Compound & Space group & Functional & Result \\
\hline
trigonal AgInP2Se6 & P-31c & r2SCAN+rVV10 & single-axis rms displacement u_rms (Ag, 0 K) 0.061 angstrom; single-axis rms displacement u_rms (In, 0 K) 0.044 angstrom; single-axis rms displacement u_rms (P, 0 K) 0.047 angstrom; single-axis rms displacement u_rms (Se, 0 K) 0.047 angstrom \\
hexagonal CW & P-6m2 & r2SCAN & single-axis rms displacement u_rms (W, 0 K) 0.022 angstrom; single-axis rms displacement u_rms (C, 0 K) 0.048 angstrom \\
tetragonal GaLiO6Se2 & I-42d & r2SCAN & single-axis rms displacement u_rms (Li, 0 K) 0.093 angstrom; single-axis rms displacement u_rms (Ga, 0 K) 0.038 angstrom; single-axis rms displacement u_rms (Se, 0 K) 0.039 angstrom; single-axis rms displacement u_rms (O, 0 K) 0.060 angstrom \\
AgHg2GaS4 & I-42m & r2SCAN & single-axis rms displacement u_rms (Ag, 0 K) 0.057 angstrom; single-axis rms displacement u_rms (Hg, 0 K) 0.049 angstrom; single-axis rms displacement u_rms (Ga, 0 K) 0.045 angstrom; single-axis rms displacement u_rms (S, 0 K) 0.054 angstrom \\
monoclinic MgO10P2V2 & P2_1/c & r2SCAN+U & single-axis rms displacement u_rms (Mg, 0 K) 0.051 angstrom; single-axis rms displacement u_rms (V, 0 K) 0.037 angstrom; single-axis rms displacement u_rms (P, 0 K) 0.038 angstrom; single-axis rms displacement u_rms (O, 0 K) 0.057 angstrom \\
hexagonal AlC2V3 & P6_3/mmc & r2SCAN & single-axis rms displacement u_rms (V, 0 K) 0.035 angstrom; single-axis rms displacement u_rms (Al, 0 K) 0.050 angstrom; single-axis rms displacement u_rms (C, 0 K) 0.049 angstrom \\
LaYRu4P4 & P4/mmm & r2SCAN & single-axis rms displacement u_rms (La, 0 K) 0.037 angstrom; single-axis rms displacement u_rms (Y, 0 K) 0.039 angstrom; single-axis rms displacement u_rms (Ru, 0 K) 0.033 angstrom; single-axis rms displacement u_rms (P, 0 K) 0.045 angstrom \\
trigonal Br7Nb3S & P3m1 & r2SCAN+rVV10 & single-axis rms displacement u_rms (Nb, 0 K) 0.036 angstrom; single-axis rms displacement u_rms (S, 0 K) 0.047 angstrom; single-axis rms displacement u_rms (Br, 0 K) 0.044 angstrom \\
monoclinic MnP4 & Cc & r2SCAN & single-axis rms displacement u_rms (Mn, 0 K) 0.034 angstrom; single-axis rms displacement u_rms (P, 0 K) 0.042 angstrom \\
orthorhombic CaLiN & Pnma & r2SCAN & single-axis rms displacement u_rms (Li, 0 K) 0.081 angstrom; single-axis rms displacement u_rms (Ca, 0 K) 0.047 angstrom; single-axis rms displacement u_rms (N, 0 K) 0.061 angstrom \\
In2PaBr6 & P21/c & r2SCAN+rVV10 & single-axis rms displacement u_rms (In, 0 K) 0.063 angstrom; single-axis rms displacement u_rms (Pa, 0 K) 0.039 angstrom; single-axis rms displacement u_rms (Br, 0 K) 0.060 angstrom \\
stannite Cu2MnS4Sn & - & r2SCAN & single-axis rms displacement u_rms (Cu, 0 K) 0.055 angstrom; single-axis rms displacement u_rms (Mn, 0 K) 0.051 angstrom; single-axis rms displacement u_rms (Sn, 0 K) 0.039 angstrom; single-axis rms displacement u_rms (S, 0 K) 0.052 angstrom \\
As2SeS2 & P21/c & r2SCAN+rVV10 & single-axis rms displacement u_rms (As, 0 K) 0.047 angstrom; single-axis rms displacement u_rms (Se, 0 K) 0.048 angstrom; single-axis rms displacement u_rms (S, 0 K) 0.060 angstrom \\
monoclinic MnO7P2V & C2 & r2SCAN+U & single-axis rms displacement u_rms (Mn, 0 K) 0.047 angstrom; single-axis rms displacement u_rms (V, 0 K) 0.041 angstrom; single-axis rms displacement u_rms (P, 0 K) 0.039 angstrom; single-axis rms displacement u_rms (O, 0 K) 0.059 angstrom \\
Ba6TeSe3S2 & C2/m & r2SCAN+rVV10 & single-axis rms displacement u_rms (Ba, 0 K) 0.040 angstrom; single-axis rms displacement u_rms (Te, 0 K) 0.040 angstrom; single-axis rms displacement u_rms (Se, 0 K) 0.047 angstrom; single-axis rms displacement u_rms (S, 0 K) 0.059 angstrom \\
Cu2HgGeSeS3 & Cm & r2SCAN & single-axis rms displacement u_rms (Cu, 0 K) 0.054 angstrom; single-axis rms displacement u_rms (Hg, 0 K) 0.044 angstrom; single-axis rms displacement u_rms (Ge, 0 K) 0.041 angstrom; single-axis rms displacement u_rms (Se, 0 K) 0.042 angstrom; single-axis rms displacement u_rms (S, 0 K) 0.051 angstrom \\